compound	symmetry	functional	remark	energy of mixing from Ga2AsI and Al2AsI in the Cm structure [meV/atom]
monoclinic Al₄Ga₂As₃I₃	Cm	PBEsol+D3(BJ)	doubtful: it includes the strain energy of another functional's geometry	8.178
monoclinic Al₅GaAs₃I₃	Cm	PBEsol+D3(BJ)	doubtful: it includes the strain energy of another functional's geometry	-3.247